{"formula": "(010)-oriented FeN₂ surface", "sg": "Pnnm, no. 58", "case": "9.1 Å film", "xc": "GGA-PBEsol", "electronic density of states near the Fermi level (within about 0.2 eV) [states/eV per atom]": 0.615, "near-E_F spin polarization [%]": -4.45, "largest local spin magnetic moment μ_spin [Bohr magnetons]": 0.851}
{"formula": "(001)-oriented YScSi surface", "sg": "I4/mmm, no. 139", "case": "7.6 Å film", "xc": "MS1", "electronic density of states near the Fermi level (within about 0.2 eV) [states/eV per atom]": 1.398}
{"formula": "(010)-oriented Sc₃Cu surface", "sg": "Immm, no. 71", "case": "4.8 Å film", "xc": "HISS", "electronic density of states near the Fermi level (within about 0.2 eV) [states/eV per atom]": 1.269}
{"formula": "(110)-oriented MnPtCuAl surface", "sg": "F-43m, no. 216", "case": "6.4 Å film", "xc": "vdW-DF-cx", "electronic density of states near the Fermi level (within about 0.2 eV) [states/eV per atom]": 0.455, "near-E_F spin polarization [%]": -9.54, "largest local spin magnetic moment μ_spin [Bohr magnetons]": 3.942}
{"formula": "Mg₂Pd₄Sn₃", "case": "(001) film, about 9 Å thick ({0001} on the underlying hexagonal axes), with Pb for the outermost Sn", "xc": "MVS", "electronic density of states near the Fermi level (within about 0.2 eV) [states/eV per atom]": 0.389}
{"formula": "(101)-oriented ordered Ti₂Ge₀.₅Si₀.₅ surface", "sg": "P4/mcc, no. 124", "case": "5.8 Å film", "xc": "N12", "electronic density of states near the Fermi level (within about 0.2 eV) [states/eV per atom]": 1.174}
{"formula": "Ta2NbCo9", "sg": "R-3m", "case": "(0001) surface, 18.5 Å film", "xc": "HSEsol", "electronic density of states near the Fermi level (within about 0.2 eV) [states/eV per atom]": 0.280, "near-E_F spin polarization [%]": -9.40, "largest local spin magnetic moment μ_spin [Bohr magnetons]": 1.749}
{"formula": "(001)-oriented Mg₂GaAl₂ surface", "sg": "P2/m, no. 10", "case": "6.9 Å film", "xc": "GGA-PBEsol", "electronic density of states near the Fermi level (within about 0.2 eV) [states/eV per atom]": 0.417}
{"formula": "Sn2AsTe", "sg": "R3m", "case": "(11-20) surface, 4.1 Å film", "xc": "GGA-PBEsol", "electronic density of states near the Fermi level (within about 0.2 eV) [states/eV per atom]": 0.295}
{"formula": "(001)-oriented Pt₅PdCu₆ surface", "sg": "P2/m, no. 10", "case": "13.0 Å film", "xc": "vdW-DF2", "electronic density of states near the Fermi level (within about 0.2 eV) [states/eV per atom]": 0.871}
{"formula": "Pd₂B", "sg": "Pnnm, no. 58", "xc": "HSEsol", "electronic density of states near the Fermi level (within about 0.2 eV) [states/eV per atom]": 0.214}
{"formula": "Pt2Te", "sg": "P63/mmc", "xc": "r²SCAN", "electronic density of states near the Fermi level (within about 0.2 eV) [states/eV per atom]": 0.462}
{"formula": "Zr₅RuCo₄", "sg": "P4/mmm, no. 123", "xc": "r²SCAN", "electronic density of states near the Fermi level (within about 0.2 eV) [states/eV per atom]": 0.517, "near-E_F spin polarization [%]": 59.23, "largest local spin magnetic moment μ_spin [Bohr magnetons]": 1.482}
{"formula": "(101)-oriented ScNi₂Ge₃ surface", "sg": "I4/mmm, no. 139", "case": "7.7 Å film", "xc": "LDA", "electronic density of states near the Fermi level (within about 0.2 eV) [states/eV per atom]": 0.653}
{"formula": "(110)-oriented Ta₂VFe surface", "sg": "P4/mmm, no. 123", "case": "6.5 Å film", "xc": "PBEsol+SOC", "electronic density of states near the Fermi level (within about 0.2 eV) [states/eV per atom]": 1.331, "largest local spin magnetic moment μ_spin [Bohr magnetons]": 0.940, "maximum absolute site-resolved orbital moment m_orb [Bohr magnetons]": 0.061}
{"formula": "CaFeC", "sg": "P4/nmm", "xc": "HSE12s", "electronic density of states near the Fermi level (within about 0.2 eV) [states/eV per atom]": 0.317}